We ran GGA-PBEsol on PdNi6AgIn4 (Pmm2) (+1.5% biaxial strain in the (001) plane) and found that its density of states within about 0.4 eV of the Fermi level is 0.780 states/eV per atom.
When Pb3Ga8 (Immm) is calculated with r²SCAN, the density of states within about 0.4 eV of the Fermi level is 0.357 states/eV per atom.
When Ta3AlC2 (P6_3/mmc) (-3% uniaxial strain along [0001]) is calculated with DFT-LDA, the density of states within about 0.4 eV of the Fermi level is 0.235 states/eV per atom, the energy relative to the unstrained cell is 12.59 meV/atom and the uniaxial stress, positive in tension is -9.582 GPa.
We ran DFT-LDA on FePt2Ni (Cmmm) and found that its density of states within about 0.4 eV of the Fermi level is 1.240 states/eV per atom and its largest spin moment on one atom is 2.826 μB.
We ran GGA-PBE on Ir2Co3AgAl6 (P-3m1) and found that its density of states within about 0.4 eV of the Fermi level is 0.447 states/eV per atom.
We ran GGA-PBEsol on LiVSSe (Cm) and found that its density of states within about 0.4 eV of the Fermi level is 0.615 states/eV per atom and its largest spin moment on one atom is 1.351 μB.
When Nb3MoS5Se3 (Pm) is calculated with AM05 (remark: doubtful), the density of states within about 0.4 eV of the Fermi level is 0.611 states/eV per atom.
We ran PBE+D3(BJ) on AuCuSn2 (R-3) (+2% biaxial strain in the (0001) plane) and found that its density of states within about 0.4 eV of the Fermi level is 0.334 states/eV per atom.